Within PBEsol, Mo transport along the (20-21)/[1-210] symmetric tilt grain boundary in hexagonal close-packed Ru (remark: the same calculation in r2SCAN missed its lab check) is found to have an E_segr vs the solute in its ground-state site in bulk Ru (<0 = bound) of -0.22 eV.